compound  theory  interfacial energy γ [J/m²]
Rh on a Ga2AsSb (110) substrate  r²SCAN  -0.11
YNi5 on a ZnO (000-1) substrate  r²SCAN  0.09